Calculated properties

compound  space group  case  method  remark  result
Ba1 Ca2 Pt1 Sr1  P2/m  Ca-site Zr, 1 out of 12  MGGAC  -  D(E) averaged from about 0.4 eV below to about 0.4 eV above E_F 0.757 states/eV per atom
Si1 Ta1 Te1  P4/nmm  Te-site Br, 1 out of 8  optB88-vdW  -  D(E) averaged from about 0.4 eV below to about 0.4 eV above E_F 0.478 states/eV per atom
A15 Nb₃In  -  Nb-site Au, 1 out of 24  HSE  -  D(E) averaged from about 0.4 eV below to about 0.4 eV above E_F 0.777 states/eV per atom
Mg4Ag3Ge  R-3m  -  DFT-LDA  -  D(E) averaged from about 0.4 eV below to about 0.4 eV above E_F 0.279 states/eV per atom
Ag2 Pt1 Sr5  C2/c  -  r²SCAN  -  D(E) averaged from about 0.4 eV below to about 0.4 eV above E_F 0.571 states/eV per atom
Ti8GaC4  I4/m  neutral C interstitial, 26-atom cell  HSE  -  D(E) averaged from about 0.4 eV below to about 0.4 eV above E_F 0.357 states/eV per atom
Pd3S  Cmcm  Ag substituting for Pd (9-fold site), 1 in 24  HSE  -  D(E) averaged from about 0.4 eV below to about 0.4 eV above E_F 0.299 states/eV per atom
LaScAl4  F-43m  -  BLYP  -  D(E) averaged from about 0.4 eV below to about 0.4 eV above E_F 0.627 states/eV per atom
Sb2 Si1 Y4  I4̄2d  -  HSEsol  -  D(E) averaged from about 0.4 eV below to about 0.4 eV above E_F 0.692 states/eV per atom
Ti10NiSnSb4  C2  -  r²SCAN  -  D(E) averaged from about 0.4 eV below to about 0.4 eV above E_F 0.929 states/eV per atom
Hf7 N8 Pd1  P1  dopant pair: middle  GGA-PBEsol  doubtful: a label or description may not fit the structure that was computed  D(E) averaged from about 0.4 eV below to about 0.4 eV above E_F 0.234 states/eV per atom; energy of the pair relative to the two isolated defects -0.481 eV
Nb2Ti3C5  R-3m  neutral C vacancy (site 2 of 3), 40-atom cell  BEEF-vdW  -  D(E) averaged from about 0.4 eV below to about 0.4 eV above E_F 0.306 states/eV per atom
Au2 Hf1 Zr1  P4mm  -  WC  -  D(E) averaged from about 0.4 eV below to about 0.4 eV above E_F 0.527 states/eV per atom
Sc2RhGa8  P4/mmm  neutral Ga vacancy (site 1 of 3), 33-atom cell  HISS  -  D(E) averaged from about 0.4 eV below to about 0.4 eV above E_F 0.249 states/eV per atom
Te6 V2 Zr1  -  sheet  r²SCAN  -  D(E) averaged from about 0.4 eV below to about 0.4 eV above E_F 0.519 states/eV per atom; spin polarization near E_F 52.12 %; maximum spin magnetic moment on a single atom 1.803 μB
C7 Si6 Ta1  R3m  C-site Ge (site 7 of 7), dopant: Ge, 3.57%  GGA-PBEsol  -  D(E) averaged from about 0.4 eV below to about 0.4 eV above E_F 0.175 states/eV per atom
AlB2-type yttrium diboride  -  Y-site Bi, 1 out of 8  TM  -  D(E) averaged from about 0.4 eV below to about 0.4 eV above E_F 0.303 states/eV per atom
Ag1 Co1 Cu5  P1  -  r²SCAN  -  D(E) averaged from about 0.4 eV below to about 0.4 eV above E_F 0.355 states/eV per atom; maximum spin magnetic moment on a single atom 1.953 μB
Al3 Au1 Sr2 Zn4  P4̄m2  neutral missing Sr atom, 40-site supercell  HSE  -  D(E) averaged from about 0.4 eV below to about 0.4 eV above E_F 0.346 states/eV per atom
Cu1 In1 Ni2  I4̄m2  -  OFR2  -  D(E) averaged from about 0.4 eV below to about 0.4 eV above E_F 0.786 states/eV per atom
hcp Al  P63/mmc  Ge substituting for Al, 1.39% Ge  HSEsol  doubtful  D(E) averaged from about 0.4 eV below to about 0.4 eV above E_F 0.427 states/eV per atom
Ag1 Cu4 Gd1  F4̄3m  neutral Ag-on-Cu antisite defect, 24-site supercell  GGA-PBEsol  -  D(E) averaged from about 0.4 eV below to about 0.4 eV above E_F 0.493 states/eV per atom; spin polarization near E_F -11.06 %; net spin magnetization integrated over the cell 28.77 μB; maximum spin magnetic moment on a single atom 7.004 μB
Al2 Mn2 V3  R3̄m  neutral missing Al atom, 28-site supercell  GGA-PBEsol  -  D(E) averaged from about 0.4 eV below to about 0.4 eV above E_F 0.892 states/eV per atom; spin polarization near E_F -12.38 %; net spin magnetization integrated over the cell 5.088 μB; maximum spin magnetic moment on a single atom 1.936 μB
Ba1 Ca3 Sr2  P4/mmm  -  HSE  -  D(E) averaged from about 0.4 eV below to about 0.4 eV above E_F 1.220 states/eV per atom
C2 N1 Y6  C2/m  -  N12  -  D(E) averaged from about 0.4 eV below to about 0.4 eV above E_F 0.797 states/eV per atom
Ge1 Hf2  I4/mcm  Hf-site Lu, 1 out of 16  HISS  -  D(E) averaged from about 0.4 eV below to about 0.4 eV above E_F 0.322 states/eV per atom
TiNbMo2Al12  I4/mmm  neutral N interstitial, 32-atom cell  DFT-LDA  -  D(E) averaged from about 0.4 eV below to about 0.4 eV above E_F 0.345 states/eV per atom
Co1 Ga1 Y1  P31m  Ga-site In, 1 out of 9  BEEF-vdW  doubtful: the cells may differ in a second way, such as a distortion that only some of them made, so their differences needn't come from the stated change  D(E) averaged from about 0.4 eV below to about 0.4 eV above E_F 0.829 states/eV per atom
BaFe2C2  I4/mmm  -  DFT-LDA  -  D(E) averaged from about 0.4 eV below to about 0.4 eV above E_F 0.716 states/eV per atom
As1 Cu1 F1 Pb1  P4/nmm  -  GGA-PBEsol  -  D(E) averaged from about 0.4 eV below to about 0.4 eV above E_F 0.321 states/eV per atom
WMoGe2Si2  Amm2  neutral Mo vacancy, 36-atom cell  r²SCAN  -  D(E) averaged from about 0.4 eV below to about 0.4 eV above E_F 0.146 states/eV per atom
Hf6 N2 Ti1 Zr1  Fm3̄m  -  MS-B86bl  -  D(E) averaged from about 0.4 eV below to about 0.4 eV above E_F 0.879 states/eV per atom; E_mix (ref. Hf₃ZrN and Hf₃TiN, both Pm3̄m) 8.430 meV/atom